Simulation summary

HSE06 hybrid DFT gives Ra4AcIr3O12 in No. 12 a calculated direct gap Eg^dir of 1.34 eV.
HSE06 hybrid DFT predicts that Al2GeO4(OH)2 in C2/c has a calculated direct gap Eg^dir of 6.37 eV and a calculated energy gap including spin-orbit interaction of 6.31 eV.
HSE06 hybrid DFT predicts that RbYTe2 in P63/mmc has a calculated direct gap Eg^dir of 2.91 eV, a calculated energy gap including spin-orbit interaction of 1.72 eV and a calculated direct gap Eg,dir with spin-orbit coupling included of 2.63 eV.
HSE06 hybrid DFT predicts that HgInTeI in No. 156 has a calculated direct gap Eg^dir of 1.46 eV, a calculated energy gap including spin-orbit interaction of 1.29 eV and a calculated direct gap Eg,dir with spin-orbit coupling included of 1.30 eV.